Calculated properties

With optB88-vdW+U, we obtain for HfNb2TiO8 [Cmm2] an electronic density of states near the Fermi level (within about 0.4 eV) of 0.307 states/eV per atom, a spin polarization around the Fermi energy of 53.40 % and a largest on-site spin moment of 0.972 μB. With DFT-PBEsol, we obtain for trigonal Ga₄Al₂N₅P [P3m1] an electronic density of states near the Fermi level (within about 0.4 eV) of 0.052 states/eV per atom.